Relaxed structures from a DFT study of Mo substituting for Al at the Σ3 (112)[1-10] symmetric tilt grain boundary in L12 Al3Sc

They can include metastable forms and reference structures, such as a clean host or a free molecule. Learned potentials proposed many of the starting structures, and made any amorphous part.

A periodic cell (Al179MoSc60), relaxed in r2SCAN with the first 40 atoms held:
240
Lattice="11.5587 7.0782 0 -11.5587 7.0782 0 0 0 25.6101" pbc="T T T"
Sc 0 2.244 0.125
Sc 0 9.322 0.125
Al -7.167 4.613 0.354
Al -4.392 4.613 0.354
Al 4.392 4.613 0.354
Al 7.167 4.613 0.354
Al -1.486 4.699 0.416
Al 1.485 4.699 0.416
Al -1.486 11.777 0.416
Al 1.485 11.777 0.416
Sc -2.957 2.21 0.86
Sc 2.957 2.21 0.86
Al -5.78 9.195 0.866
Al 5.779 9.195 0.866
Sc -2.957 9.288 0.86
Sc 2.957 9.288 0.86
Al -10.169 7.025 1.826
Al -1.39 7.025 1.826
Al 1.39 7.025 1.826
Al 10.169 7.025 1.826
Al -7.186 6.944 1.862
Al -4.374 6.944 1.862
Al 4.373 6.943 1.862
Al 7.185 6.943 1.862
Al -5.78 4.835 23.697
Sc -2.883 4.805 23.654
Sc 2.883 4.805 23.654
Al 5.779 4.835 23.697
Sc -2.883 11.883 23.654
Sc 2.883 11.883 23.654
Al 0 4.733 23.753
Al 0 11.811 23.753
Al -9.997 7.127 24.718
Al -1.562 7.127 24.718
Al 1.562 7.127 24.718
Al 9.997 7.127 24.718
Al -7.208 7.172 24.718
Al -4.351 7.172 24.718
Al 4.351 7.172 24.718
Al 7.208 7.172 24.718
Al -2.9 4.579 2.745
Al 2.901 4.577 2.74
Al -2.898 11.656 2.741
Al 2.902 11.657 2.745
Sc -5.779 4.567 2.779
Sc -0.001 4.62 2.778
Sc 5.78 4.567 2.779
Sc 0.004 11.699 2.779
Al -1.422 2.226 3.407
Al 1.422 2.226 3.406
Al -1.42 9.302 3.405
Al 1.424 9.305 3.408
Al -7.223 9.283 3.466
Al -4.335 9.284 3.467
Al 4.337 9.285 3.466
Al 7.224 9.287 3.468
Al -0.001 6.99 4.348
Al 5.78 6.974 4.35
Al 0.004 14.068 4.349
Sc -8.67 6.976 4.363
Al -5.779 6.966 4.357
Sc -2.886 6.977 4.364
Sc 2.883 6.975 4.351
Sc 8.679 6.976 4.351
Al -7.221 4.626 5.233
Al -4.334 4.626 5.231
Al -1.448 4.63 5.222
Al 1.442 4.629 5.214
Al 4.333 4.62 5.217
Al 7.23 4.62 5.216
Al -1.438 11.708 5.216
Al 1.452 11.707 5.221
Al -2.883 2.267 5.984
Sc -0.002 2.264 5.978
Al 2.884 2.266 5.987
Sc -5.777 9.321 5.987
Al -2.88 9.343 5.987
Sc 0.005 9.342 5.978
Al 2.886 9.347 5.985
Sc 5.781 9.334 5.991
Al 4.332 6.975 6.839
Al 7.231 6.976 6.839
Al -10.109 6.979 6.871
Al -7.225 6.967 6.877
Al -4.331 6.968 6.877
Al -1.445 6.979 6.871
Al 1.435 6.979 6.857
Al 10.127 6.98 6.857
Al -0.007 4.627 7.741
Sc 2.887 4.626 7.735
Al 5.781 4.61 7.706
Sc -2.883 11.705 7.734
Al 0.011 11.706 7.741
Al -5.777 4.616 7.77
Sc -2.894 4.625 7.767
Sc 2.898 11.703 7.768
Al -1.435 2.256 8.483
Al 1.433 2.259 8.486
Al -7.228 9.33 8.473
Al -4.328 9.33 8.475
Al -1.429 9.337 8.486
Al 1.439 9.337 8.486
Al 4.335 9.313 8.465
Al 7.227 9.314 8.466
Al 2.882 6.971 9.349
Sc 5.782 6.96 9.325
Al 8.681 6.971 9.348
Al -8.65 6.98 9.398
Sc -5.779 6.999 9.376
Al -2.905 6.981 9.4
Sc -0.017 6.993 9.388
Sc 0.021 14.071 9.388
Al 7.26 4.686 10.249
Al 1.446 4.701 10.316
Al 4.302 4.686 10.251
Al -1.439 11.779 10.311
Al -1.51 4.696 10.386
Al 1.514 11.773 10.385
Al -7.193 4.675 10.495
Al -4.361 4.675 10.495
Sc -2.9 2.247 10.857
Sc 2.888 2.326 10.881
Sc 2.904 9.326 10.858
Al 5.781 9.324 10.889
Al -5.777 9.421 10.911
Sc -2.884 9.407 10.883
Al -0.003 2.345 10.954
Al 0.006 9.424 10.954
Al 4.331 6.949 11.901
Al 7.233 6.949 11.9
Al -10.008 7.028 11.916
Al -7.227 7.02 11.94
Al -4.329 7.019 11.94
Al -1.547 7.028 11.915
Al 1.53 7.027 11.897
Al 10.034 7.025 11.896
Mo 5.783 4.641 12.397
Sc 0.032 4.814 12.921
Sc -0.028 11.892 12.919
Al -1.476 2.373 13.222
Al 1.483 2.36 13.246
Al -1.478 9.437 13.246
Al -7.183 9.5 13.225
Al -4.372 9.5 13.225
Al 1.481 9.452 13.225
Al 4.393 9.514 13.172
Al 7.169 9.511 13.172
Sc 3.024 4.836 13.662
Sc -2.957 4.858 13.657
Al -5.778 4.954 13.674
Sc -3.023 11.915 13.662
Sc 2.959 11.936 13.656
Al -10.181 7.108 14.632
Al -1.374 7.109 14.633
Al 1.409 7.114 14.618
Al 10.153 7.113 14.615
Al 4.405 7.163 14.644
Al 7.155 7.161 14.643
Al -7.186 7.195 14.689
Al -4.369 7.194 14.69
Al -2.903 2.486 15.542
Al 2.906 9.564 15.544
Sc -0.006 2.439 15.593
Al 2.905 2.495 15.572
Sc 0.009 9.517 15.595
Sc -5.777 9.577 15.618
Al -2.901 9.573 15.573
Sc 5.781 9.563 15.581
Al -1.422 4.837 16.212
Al 1.418 4.843 16.203
Al -1.414 11.92 16.2
Al 1.426 11.916 16.211
Al 4.335 4.841 16.319
Al 7.228 4.84 16.319
Al -7.226 4.852 16.282
Al -4.33 4.854 16.282
Sc 2.893 7.167 17.149
Sc 8.667 7.168 17.146
Al -0.006 0.073 17.152
Sc -8.676 7.172 17.171
Al -5.777 7.176 17.172
Sc -2.88 7.172 17.171
Al 0.007 7.153 17.156
Al 5.78 7.173 17.167
Al -1.451 2.44 18.027
Al 1.444 2.443 18.034
Al -1.441 9.521 18.033
Al 1.45 9.516 18.029
Al 4.333 9.529 18.028
Al 7.226 9.529 18.029
Al -7.226 9.527 18.055
Al -4.33 9.526 18.057
Sc -5.779 4.83 18.807
Al -2.881 4.812 18.798
Sc -0.004 4.804 18.783
Al 2.881 4.809 18.791
Sc 5.78 4.828 18.824
Al -2.879 11.886 18.79
Sc 0.007 11.883 18.782
Al 2.882 11.892 18.798
Al -10.12 7.177 19.679
Al -7.233 7.191 19.674
Al -4.324 7.192 19.674
Al -1.436 7.178 19.678
Al 1.444 7.174 19.672
Al 4.325 7.193 19.667
Al 7.235 7.194 19.666
Al 10.117 7.176 19.669
Sc -2.894 2.461 20.568
Al -0.003 2.452 20.556
Sc 2.889 2.46 20.575
Sc -2.888 9.538 20.575
Al 0.004 9.531 20.556
Sc 2.895 9.539 20.569
Al -5.779 9.558 20.568
Al 5.779 9.557 20.554
Al -7.228 4.85 21.28
Al -1.433 4.827 21.286
Al 1.429 4.826 21.286
Al -4.329 4.851 21.279
Al 4.328 4.852 21.281
Al 7.233 4.852 21.28
Al -1.429 11.904 21.285
Al 1.433 11.906 21.285
Sc -5.778 7.202 22.146
Sc 5.78 7.205 22.139
Sc -0.001 0.093 22.21
Al -8.657 7.198 22.191
Al -2.9 7.198 22.19
Sc 0.001 7.171 22.212
Al 2.904 7.2 22.191
Al 8.656 7.199 22.189
Al -1.495 2.382 23.177
Al 1.492 2.381 23.18
Al -1.493 9.459 23.181
Al 1.494 9.459 23.179
Al -7.202 9.493 23.291
Al -4.358 9.494 23.29
Al 4.359 9.493 23.288
Al 7.199 9.494 23.288

A periodic cell (Al179MoSc60), relaxed in r2SCAN with the first 40 atoms held:
240
Lattice="11.5587 7.0782 0 -11.5587 7.0782 0 0 0 25.6101" pbc="T T T"
Sc 0 2.244 0.125
Sc 0 9.322 0.125
Al -7.167 4.613 0.354
Al -4.392 4.613 0.354
Al 4.392 4.613 0.354
Al 7.167 4.613 0.354
Al -1.486 4.699 0.416
Al 1.485 4.699 0.416
Al -1.486 11.777 0.416
Al 1.485 11.777 0.416
Sc -2.957 2.21 0.86
Sc 2.957 2.21 0.86
Al -5.78 9.195 0.866
Al 5.779 9.195 0.866
Sc -2.957 9.288 0.86
Sc 2.957 9.288 0.86
Al -10.169 7.025 1.826
Al -1.39 7.025 1.826
Al 1.39 7.025 1.826
Al 10.169 7.025 1.826
Al -7.186 6.944 1.862
Al -4.374 6.944 1.862
Al 4.373 6.943 1.862
Al 7.185 6.943 1.862
Al -5.78 4.835 23.697
Sc -2.883 4.805 23.654
Sc 2.883 4.805 23.654
Al 5.779 4.835 23.697
Sc -2.883 11.883 23.654
Sc 2.883 11.883 23.654
Al 0 4.733 23.753
Al 0 11.811 23.753
Al -9.997 7.127 24.718
Al -1.562 7.127 24.718
Al 1.562 7.127 24.718
Al 9.997 7.127 24.718
Al -7.208 7.172 24.718
Al -4.351 7.172 24.718
Al 4.351 7.172 24.718
Al 7.208 7.172 24.718
Al -2.899 4.569 2.745
Al 2.902 4.567 2.742
Al -2.9 11.647 2.742
Al 2.902 11.647 2.744
Sc -5.778 4.561 2.777
Sc 0 4.612 2.775
Sc 5.779 4.56 2.773
Sc 0.002 11.69 2.776
Al -1.422 2.215 3.41
Al 1.423 2.217 3.41
Al -1.423 9.294 3.41
Al 1.423 9.295 3.41
Al -7.222 9.275 3.467
Al -4.335 9.276 3.468
Al 4.335 9.275 3.469
Al 7.224 9.276 3.469
Al 5.78 6.957 4.349
Sc -8.674 6.963 4.358
Al -5.779 6.958 4.352
Sc -2.882 6.964 4.359
Al 0 6.974 4.351
Sc 2.883 6.96 4.351
Sc 8.678 6.962 4.351
Al 0.002 14.052 4.352
Al -7.226 4.606 5.229
Al -4.329 4.605 5.228
Al -1.443 4.615 5.223
Al 1.444 4.613 5.217
Al 4.333 4.605 5.221
Al 7.228 4.606 5.219
Al -1.442 11.692 5.218
Al 1.447 11.692 5.222
Al -2.88 2.243 5.985
Sc 0.003 2.247 5.975
Al 2.89 2.243 6
Sc -5.778 9.31 5.984
Al -2.887 9.321 5.999
Sc -0.002 9.325 5.975
Al 2.883 9.322 5.987
Sc 5.781 9.303 5.99
Al 4.328 6.942 6.852
Al 7.234 6.942 6.851
Al -10.125 6.95 6.865
Al -7.241 6.961 6.858
Al -4.316 6.961 6.857
Al -1.43 6.951 6.866
Al 1.44 6.955 6.865
Al 10.121 6.956 6.865
Al -5.777 4.561 7.732
Al -0.001 4.601 7.748
Sc 2.889 4.598 7.745
Al 5.781 4.582 7.736
Sc -2.884 11.677 7.745
Al 0.005 11.678 7.749
Sc -2.892 4.6 7.769
Sc 2.897 11.677 7.77
Al -1.435 2.227 8.478
Al 1.443 2.227 8.467
Al -7.172 9.317 8.535
Al -4.386 9.32 8.536
Al -1.439 9.305 8.468
Al 1.438 9.306 8.479
Al 4.332 9.279 8.461
Al 7.23 9.28 8.463
Sc -5.78 6.894 9.309
Sc 5.78 6.928 9.326
Al -8.659 6.931 9.384
Al -2.898 6.933 9.385
Al 2.909 6.921 9.379
Al 8.651 6.92 9.379
Sc 0.002 6.961 9.408
Sc 0 14.04 9.407
Al 4.435 4.52 10.435
Al 7.127 4.52 10.433
Al -1.491 4.667 10.381
Al 1.513 4.682 10.367
Al 1.492 11.744 10.377
Al -1.508 11.76 10.366
Al -7.205 4.644 10.517
Al -4.35 4.644 10.515
Sc -2.895 2.236 10.845
Sc 2.898 9.314 10.845
Sc 2.853 2.247 10.855
Al -0.012 2.333 10.946
Mo -5.776 9.162 10.914
Sc -2.85 9.328 10.858
Al 5.78 9.286 10.896
Al 0.014 9.409 10.947
Al 4.354 6.904 11.9
Al 7.204 6.9 11.9
Al -9.994 7.003 11.922
Al -7.189 7.019 11.907
Al -4.367 7.018 11.907
Al -1.56 7.003 11.923
Al 1.559 7.02 11.917
Al 9.998 7.019 11.917
Sc 0.012 4.824 12.932
Sc -0.008 11.902 12.933
Al -7.127 9.537 13.131
Al -4.43 9.532 13.132
Al -1.492 2.377 13.219
Al 1.478 2.365 13.229
Al -1.472 9.441 13.229
Al 1.497 9.456 13.222
Al 4.396 9.542 13.153
Al 7.165 9.542 13.154
Sc -2.962 4.886 13.657
Sc 2.96 4.856 13.682
Al -5.778 4.992 13.674
Al 5.78 4.985 13.716
Sc -2.961 11.932 13.676
Sc 2.966 11.963 13.656
Al -10.167 7.135 14.643
Al -1.387 7.134 14.643
Al 1.393 7.13 14.636
Al 10.168 7.131 14.634
Al -7.186 7.231 14.703
Al -4.368 7.23 14.703
Al 4.378 7.224 14.675
Al 7.184 7.224 14.675
Al -2.904 2.52 15.55
Al 2.905 2.497 15.541
Al -2.904 9.576 15.54
Sc -0.004 2.464 15.59
Sc 0.006 9.541 15.591
Sc -5.779 9.611 15.612
Al 2.906 9.597 15.55
Sc 5.78 9.618 15.581
Al -1.421 4.864 16.22
Al 1.426 4.858 16.218
Al -1.424 11.936 16.217
Al 1.425 11.943 16.22
Al -7.223 4.894 16.286
Al -4.335 4.895 16.285
Al 4.332 4.888 16.29
Al 7.228 4.889 16.289
Al -0.002 0.098 17.16
Sc -8.678 7.198 17.18
Al -5.778 7.204 17.181
Sc -2.879 7.2 17.179
Al 0.003 7.176 17.16
Sc 2.884 7.2 17.168
Al 5.78 7.208 17.165
Sc 8.675 7.202 17.168
Al -1.446 2.465 18.032
Al 1.444 2.462 18.035
Al -1.443 9.541 18.033
Al 1.448 9.542 18.032
Al -7.23 9.553 18.044
Al -4.329 9.553 18.046
Al 4.334 9.553 18.036
Al 7.224 9.554 18.038
Sc -5.779 4.847 18.816
Al -2.88 4.831 18.799
Sc 0.002 4.825 18.787
Al 2.883 4.834 18.799
Sc 5.779 4.849 18.81
Al -2.882 11.912 18.799
Sc 0 11.903 18.786
Al 2.88 11.909 18.799
Al -10.12 7.194 19.681
Al -7.233 7.209 19.674
Al -4.326 7.21 19.674
Al -1.438 7.196 19.681
Al 1.442 7.194 19.679
Al 4.329 7.212 19.668
Al 7.229 7.212 19.668
Al 10.118 7.197 19.678
Sc -2.895 2.476 20.574
Al -0.001 2.465 20.558
Sc 2.893 2.475 20.578
Al 0 9.543 20.557
Al -5.779 9.572 20.564
Sc -2.893 9.553 20.576
Sc 2.894 9.554 20.573
Al 5.779 9.572 20.563
Al -1.432 4.839 21.287
Al 1.431 4.84 21.287
Al -7.229 4.863 21.283
Al -4.328 4.864 21.28
Al 4.331 4.865 21.28
Al 7.229 4.866 21.278
Al -1.431 11.918 21.287
Al 1.431 11.918 21.287
Sc -5.779 7.211 22.145
Sc 5.78 7.212 22.145
Sc 0 0.101 22.213
Al -8.656 7.206 22.195
Al -2.902 7.206 22.194
Sc 0.001 7.178 22.214
Al 2.904 7.206 22.193
Al 8.656 7.207 22.192
Al -1.494 2.385 23.181
Al 1.493 2.385 23.182
Al -1.495 9.463 23.182
Al 1.493 9.463 23.181
Al -7.2 9.495 23.295
Al -4.361 9.497 23.293
Al 4.358 9.496 23.293
Al 7.198 9.498 23.293

A periodic cell (Al179MoSc60), relaxed in r2SCAN with the first 40 atoms held:
240
Lattice="11.5587 7.0782 0 -11.5587 7.0782 0 0 0 25.6101" pbc="T T T"
Sc 0 2.244 0.125
Sc 0 9.322 0.125
Al -7.167 4.613 0.354
Al -4.392 4.613 0.354
Al 4.392 4.613 0.354
Al 7.167 4.613 0.354
Al -1.486 4.699 0.416
Al 1.485 4.699 0.416
Al -1.486 11.777 0.416
Al 1.485 11.777 0.416
Sc -2.957 2.21 0.86
Sc 2.957 2.21 0.86
Al -5.78 9.195 0.866
Al 5.779 9.195 0.866
Sc -2.957 9.288 0.86
Sc 2.957 9.288 0.86
Al -10.169 7.025 1.826
Al -1.39 7.025 1.826
Al 1.39 7.025 1.826
Al 10.169 7.025 1.826
Al -7.186 6.944 1.862
Al -4.374 6.944 1.862
Al 4.373 6.943 1.862
Al 7.185 6.943 1.862
Al -5.78 4.835 23.697
Sc -2.883 4.805 23.654
Sc 2.883 4.805 23.654
Al 5.779 4.835 23.697
Sc -2.883 11.883 23.654
Sc 2.883 11.883 23.654
Al 0 4.733 23.753
Al 0 11.811 23.753
Al -9.997 7.127 24.718
Al -1.562 7.127 24.718
Al 1.562 7.127 24.718
Al 9.997 7.127 24.718
Al -7.208 7.172 24.718
Al -4.351 7.172 24.718
Al 4.351 7.172 24.718
Al 7.208 7.172 24.718
Al -2.898 4.566 2.746
Al 2.902 4.567 2.745
Al -2.9 11.644 2.746
Al 2.902 11.643 2.745
Sc -5.777 4.558 2.777
Sc 0.001 4.611 2.779
Sc 5.78 4.558 2.777
Sc 0.001 11.689 2.777
Al -1.422 2.215 3.412
Al 1.424 2.216 3.412
Al -1.422 9.292 3.412
Al 1.424 9.293 3.411
Al -7.222 9.273 3.472
Al -4.334 9.274 3.473
Al 4.338 9.273 3.471
Al 7.225 9.274 3.473
Sc -8.673 6.957 4.356
Al -5.777 6.953 4.355
Sc -2.881 6.958 4.358
Al 0.002 6.975 4.352
Sc 2.885 6.958 4.357
Al 5.78 6.954 4.356
Sc 8.677 6.959 4.358
Al 0.002 14.053 4.351
Al -7.222 4.601 5.227
Al -4.329 4.6 5.228
Al -1.442 4.612 5.224
Al 1.448 4.612 5.223
Al 4.335 4.602 5.229
Al 7.228 4.602 5.229
Al -1.442 11.69 5.224
Al 1.447 11.689 5.22
Al -2.879 2.242 5.99
Sc 0.002 2.246 5.976
Al 2.884 2.246 5.986
Sc -5.776 9.303 5.999
Al -2.878 9.319 5.99
Sc 0.003 9.325 5.977
Al 2.884 9.323 5.985
Sc 5.781 9.303 5.999
Al -7.226 6.938 6.856
Al -4.323 6.94 6.859
Al 4.329 6.941 6.861
Al 7.233 6.94 6.861
Al -10.118 6.951 6.866
Al -1.435 6.954 6.87
Al 1.443 6.953 6.871
Al 10.123 6.953 6.868
Al 0.004 4.605 7.75
Al 5.782 4.579 7.75
Al 0.002 11.683 7.749
Al -5.776 4.577 7.752
Sc -2.886 4.593 7.768
Sc 2.897 4.595 7.771
Sc -2.892 11.672 7.769
Sc 2.896 11.672 7.759
Al -1.429 2.228 8.479
Al 1.432 2.23 8.474
Al -7.221 9.284 8.465
Al -4.324 9.281 8.473
Al -1.426 9.307 8.478
Al 1.436 9.308 8.478
Al 4.33 9.284 8.469
Al 7.229 9.283 8.471
Sc -5.774 6.937 9.334
Sc 5.782 6.935 9.338
Al -8.652 6.933 9.373
Al -2.897 6.935 9.388
Al 2.905 6.938 9.389
Al 8.66 6.936 9.388
Sc 0.005 6.965 9.409
Sc 0.003 14.046 9.401
Al -1.483 4.672 10.387
Al 1.502 4.678 10.389
Al -1.486 11.76 10.378
Al 1.501 11.765 10.378
Al 4.365 4.647 10.502
Al 7.206 4.642 10.498
Al -7.197 4.653 10.485
Al -4.35 4.652 10.475
Sc 2.89 2.25 10.815
Sc -2.889 2.254 10.844
Sc -2.875 9.334 10.844
Sc 2.885 9.341 10.848
Al -5.781 9.299 10.908
Al 5.777 9.314 10.89
Al 0.006 9.412 10.946
Al 0.006 2.321 10.97
Al -9.989 7.016 11.9
Al -7.203 6.977 11.912
Al -4.346 6.973 11.911
Al -1.55 7.01 11.921
Al 1.558 7.019 11.921
Al 4.356 6.994 11.913
Al 7.208 6.975 11.919
Al 10.007 7.019 11.91
Sc 0.013 11.912 12.943
Sc 0.017 4.806 12.956
Al -4.385 9.53 13.15
Al 1.528 2.336 13.223
Al -1.496 2.364 13.216
Al -1.472 9.449 13.218
Al 1.485 9.437 13.224
Al -7.184 9.528 13.182
Al 4.394 9.525 13.162
Al 7.164 9.545 13.159
Sc 2.979 4.885 13.614
Al 5.803 4.99 13.631
Sc 2.96 11.921 13.642
Sc -2.952 4.866 13.671
Al -5.784 4.975 13.666
Sc -2.943 11.942 13.666
Al -1.384 7.133 14.638
Al 10.207 7.116 14.627
Al 1.386 7.11 14.652
Al -10.104 7.18 14.666
Al -4.395 7.209 14.663
Al 4.389 7.194 14.682
Al 7.199 7.223 14.67
Al -7.248 7.27 14.689
Mo 2.888 2.47 15.472
Al -2.892 9.588 15.549
Al -2.911 2.514 15.551
Sc -0.033 2.454 15.577
Sc 0.003 9.534 15.59
Sc -5.75 9.603 15.573
Al 2.899 9.589 15.55
Sc 5.775 9.596 15.585
Al 1.503 4.776 16.232
Al -1.404 4.866 16.223
Al -1.429 11.93 16.223
Al 1.412 11.946 16.193
Al 4.262 4.795 16.267
Al -7.219 4.891 16.262
Al -4.329 4.877 16.278
Al 7.211 4.891 16.274
Al -0.007 0.092 17.161
Sc -8.682 7.184 17.179
Al -5.777 7.197 17.157
Sc -2.882 7.194 17.16
Al 0.007 7.16 17.154
Sc 2.887 7.206 17.174
Al 5.775 7.185 17.158
Sc 8.675 7.196 17.162
Al 1.5 2.496 17.945
Al -7.298 9.581 17.939
Al -1.432 2.463 18.036
Al -4.345 9.549 18.037
Al -1.443 9.538 18.03
Al 1.442 9.54 18.036
Al 7.222 9.55 18.036
Al 4.335 9.553 18.039
Al -2.882 4.828 18.795
Sc -0.001 4.829 18.794
Al 2.88 4.844 18.802
Sc 5.777 4.847 18.805
Sc -5.78 4.851 18.802
Al -2.882 11.904 18.792
Sc 0.001 11.905 18.782
Al 2.882 11.903 18.796
Al -10.127 7.215 19.67
Al -7.226 7.23 19.657
Al -4.321 7.204 19.666
Al -1.439 7.196 19.675
Al 1.437 7.197 19.678
Al 4.33 7.21 19.667
Al 7.229 7.211 19.666
Al 10.113 7.192 19.677
Al 0.005 2.468 20.545
Al -5.787 9.571 20.542
Sc -2.89 2.474 20.571
Sc 2.893 2.482 20.577
Al -0.002 9.543 20.556
Sc -2.899 9.552 20.57
Sc 2.892 9.553 20.575
Al 5.781 9.571 20.558
Al -1.433 4.841 21.287
Al 1.431 4.843 21.286
Al -7.229 4.869 21.275
Al -4.329 4.865 21.275
Al 4.331 4.867 21.278
Al 7.229 4.866 21.276
Al -1.432 11.917 21.284
Al 1.43 11.922 21.282
Sc -5.78 7.215 22.136
Sc 5.782 7.212 22.145
Sc 0.001 0.104 22.207
Al -8.657 7.208 22.191
Al -2.904 7.205 22.189
Sc -0.001 7.18 22.215
Al 2.903 7.207 22.193
Al 8.658 7.204 22.188
Al -1.491 2.385 23.176
Al 1.493 2.386 23.184
Al -1.496 9.462 23.179
Al 1.493 9.463 23.182
Al -7.201 9.496 23.295
Al -4.361 9.496 23.286
Al 4.359 9.496 23.288
Al 7.202 9.495 23.288
